DFT results

GaAs(110) clean surface, neutral B atom on Ga's site, in-plane supercell area 1.35 nm² by r²SCAN+rVV10 (remark: this method missed its lab check) => segregation energy from the sixth atomic layer to the top atomic layer (negative if favourable) -0.10 eV, segregation energy from the sixth atomic layer to the second atomic layer (negative if favourable) -0.09 eV, segregation energy from the sixth atomic layer to the third atomic layer (negative if favourable) -0.05 eV, segregation energy from the sixth atomic layer to the fourth atomic layer (negative if favourable) -0.02 eV
InAs(110) clean surface, neutral Sn atom on In's site, in-plane supercell area 1.57 nm² by r²SCAN+rVV10 (remark: this method missed its lab check; may include the trapping of the dopant's carrier) => segregation energy from the sixth atomic layer to the top atomic layer (negative if favourable) -0.64 eV, segregation energy from the sixth atomic layer to the second atomic layer (negative if favourable) -0.13 eV, segregation energy from the sixth atomic layer to the third atomic layer (negative if favourable) -0.08 eV, segregation energy from the sixth atomic layer to the fourth atomic layer (negative if favourable) -0.01 eV
InSb(110) clean surface, neutral Zn atom on In's site, in-plane supercell area 1.80 nm² by RPBE//r²SCAN+rVV10 (remark: r2SCAN+rVV10 missed its lab check) => segregation energy from the sixth atomic layer to the top atomic layer (negative if favourable) 0.19 eV, segregation energy from the sixth atomic layer to the second atomic layer (negative if favourable) 0.12 eV, segregation energy from the sixth atomic layer to the third atomic layer (negative if favourable) 0.03 eV, segregation energy from the sixth atomic layer to the fourth atomic layer (negative if favourable) 0.01 eV
GaP(110) clean surface, neutral C atom on P's site, in-plane supercell area 1.25 nm² by r²SCAN+rVV10 (remark: this method missed its lab check) => segregation energy from the sixth atomic layer to the top atomic layer (negative if favourable) -0.15 eV, segregation energy from the sixth atomic layer to the second atomic layer (negative if favourable) -0.18 eV, segregation energy from the sixth atomic layer to the third atomic layer (negative if favourable) 0.07 eV, segregation energy from the sixth atomic layer to the fourth atomic layer (negative if favourable) -0.05 eV
GaAs(110) clean surface, neutral Se atom on As's site, in-plane supercell area 1.35 nm² by r²SCAN+rVV10 (remark: this method missed its lab check; may include the trapping of the dopant's carrier) => segregation energy from the sixth atomic layer to the top atomic layer (negative if favourable) -0.94 eV, segregation energy from the sixth atomic layer to the second atomic layer (negative if favourable) -0.41 eV, segregation energy from the sixth atomic layer to the third atomic layer (negative if favourable) -0.29 eV, segregation energy from the sixth atomic layer to the fourth atomic layer (negative if favourable) -0.22 eV